zinc-blende AlP (F-43m) was studied in r2SCAN, where its direction-averaged hole mass mh (harmonic mean) equals 0.365 m₀ and its m.p. equals 2244 K. In the lab, it shows a melting point of 2823 K (cubic).

Ge₂Si (Fm3̄m) (constrained to the Pt₂Si lattice) was studied in PBEsol, where its frequency of the lowest Γ-point optical mode (negative values denote imaginary frequencies) equals 216.1 1/cm.

Within GW (G0W0@PBE), CaCdZnS₃ (P3m1) is found to have a computed band gap of 2.46 eV.

Within r2SCAN, CO₂ (P6₂22) is found to have a computed band gap of 7.09 eV.